First-principles data

barium digermanate [Cmce] / r²SCAN / highest mode slope: 3.9 cm-1/GPa / highest mode Gruneisen parameter: 0.46 / least Gruneisen parameter of modes from 50 cm-1: 0.42 / bulk modulus: 105 GPa
CaBi2Te4 [R-3m], electrons / r2SCAN + spin-orbit coupling (remark: The undoped crystal's own electrons and holes change the coefficient by 10 μV/K or more up to 10¹⁸ per cm³ at 300 K, up to 10¹⁹ at 600 K and up to 10¹⁹ at 900 K, and the second set's often at heavier doping and lower temperature too. Those values hang on the gap, and on giving electrons and holes the same relaxation time. r2SCAN usually makes a gap too narrow. HSE06 gives these bands a gap of 0.16 eV) / highest power factor over relaxation time (with a coefficient of at least 100 microvolt per K, 300 K): 1.5 ×10¹⁰ W/(m K² s) / highest power factor over relaxation time (with a coefficient of at least 100 microvolt per K, 600 K): 4.1 ×10¹⁰ W/(m K² s) / highest power factor over relaxation time (with a coefficient of at least 100 microvolt per K, 900 K): 15 ×10¹⁰ W/(m K² s)